1. the reaction CH3NCH2* → CH3NCH* + H* on Pt(111): harmonic transition-state theory on r²SCAN+rVV10//rev-vdW-DF2 (remark: the same calculation in rev-vdW-DF2 missed its lab check on barriers) lg(k_fwd/s⁻¹) at 200 °C 7.7, lg(k_fwd/s⁻¹) at 300 °C 8.7, lg(k_fwd/s⁻¹) at 400 °C 9.5, lg(k_rev/s⁻¹) at 300 °C, site-normalised, unit coverages 3.7, log10 of the reactive uptake coefficient per gas-surface collision at T = 300 °C 0.0